DFT results

* wurtzite GaN (space group P63mc), Fe on Ga's site next to Li on Ga's site, charge +1, spin 3, about Cs symmetry, nucleus: Ga with 4 N at 1.93 to 1.95 Å, 4.54 Å from the atom with the most spin, mean of 2 alike: r2SCAN on HSE06 geometries (remark: may be spin-contaminated) C_Q(⁶⁹Ga) 12.0 MHz, local spin population from Voronoi analysis -0.006 electrons
* monoclinic Ga2O3, Sr(Ga) defect, charge 0, spin 1/2, on the Ga site with 6 O at a mean 2.00 Å, about C1 symmetry, nucleus: Ga with 4 O at 1.82 to 1.86 Å, 2.92 Å from the atom with the most spin: hybrid DFT (HSE06) (remark: a lower, rearranged state exists) C_Q(⁶⁹Ga) 12.7 MHz, nuclear quadrupole coupling asymmetry η 0.56, local spin population from Voronoi analysis -0.005 electrons, integrated s spin density inside the atomic PAW sphere -0.002 electrons, net p-electron spin within the atom's projector augmented-wave sphere -0.004 electrons